Simulation summary

Cu adatom at a close-packed step on Cu(100) with Sn at alternate step-edge sites; transition-state theory on PBEsol with r²SCAN+rVV10's prefactor (remark: the same calculation in r2SCAN+rVV10 missed its lab check on barriers; the adatom is metastable, as it's lower once it enters or rearranges the surface; the added element's arrangement is assumed; the prefactor is assumed, and may be tenfold off); exchange rate per path for step descent at 25 °C 1e+08 s⁻¹; exchange rate per path for step descent at 100 °C 8.5e+08 s⁻¹; exchange rate per path for step descent at 250 °C 9.3e+09 s⁻¹; exchange rate per path for step descent at 400 °C 3.5e+10 s⁻¹